compound	space group	theory	compression modulus [GPa]
YSc2O4	Pm	r2SCAN	166